Q: What does r2SCAN give for fcc Cu bicrystal with an asymmetric 52.2° Σ75 boundary (3 -4 0)∥(2 -11 10) and interstitial O at the boundary (site no. 3 of 96 in order of increasing energy from a machine-learning potential, 1.04 solutes per nm²) (remark: not checked against measurements; may depend on the cell's size)?
A: The impurity segregation energy from the most stable site in the copper bulk (negative if the impurity is bound) is -1.14 eV.